Computed values

| Formula | Space group | System | Functional | Result |
|---|---|---|---|---|
| MgCd3S2Se2 | R3m | -1% biaxial strain in the (0001) plane | DFT-HSE06 | calculated minimum direct band gap 1.282 eV; ΔE vs. the undeformed cell 1.780 meV per atom; half-trace of the in-plane stress tensor (compression negative) -1.373 GPa |
| Hf2MoSb | P4/mmm | - | WC | density of states within about 0.2 eV of the Fermi energy 0.703 states/eV per atom; average electron speed at the Fermi level 4.188 10⁵ m/s |
| BiSr2Br2 | I4/mmm, tetragonal | - | DFT-r2SCAN | atomic volume 36.5 Å³ per atom |
| chalcopyrite GaLiSe2 | - | - | r²SCAN+D3(BJ)-ATM | ΔHf -1.06 eV per atom |